Simulation summary

ZnTi2N MAX phase; r2SCAN; total magnetic moment per atom 0.00 μ_B/atom
CrCu6O8 in C2/m; r2SCAN+U (remark: the magnetic order is undecided); total magnetic moment per atom 0.00 μ_B/atom
Ge2Te3 in P-31m; r2SCAN; total magnetic moment per atom 0.00 μ_B/atom
Cd4CsAs3 in P4/mmm; HSE06; total magnetic moment per atom 0.00 μ_B/atom
Ir3Ba2O8 in C2/m; r2SCAN; total magnetic moment per atom 0.23 μ_B/atom
BaB2Se6 in Cmce; r2SCAN; total magnetic moment per atom 0.00 μ_B/atom
Ni2MgP in Pnma; r2SCAN; total magnetic moment per atom 0.00 μ_B/atom
Mg4SrGe3 in P4/mmm; r2SCAN; total magnetic moment per atom 0.00 μ_B/atom
HfIrZn in Cmcm; r2SCAN; total magnetic moment per atom 0.00 μ_B/atom
Ta2Ti3B6 in Cmmm; r2SCAN; total magnetic moment per atom 0.00 μ_B/atom
LiHC2O2 in P-1; r2SCAN+rVV10; total magnetic moment per atom 0.00 μ_B/atom
Cu2CsI3 in Cmcm; r2SCAN+rVV10; total magnetic moment per atom 0.00 μ_B/atom
Be15Cu2Ta2 in R-3m; r2SCAN; total magnetic moment per atom 0.00 μ_B/atom
chalcopyrite-type CuPN2; r2SCAN+rVV10; total magnetic moment per atom 0.00 μ_B/atom
Al3FeTc2 in Pmmm; r2SCAN; total magnetic moment per atom 0.00 μ_B/atom
Al4SbAs3 in P-43m; r2SCAN+rVV10; total magnetic moment per atom 0.00 μ_B/atom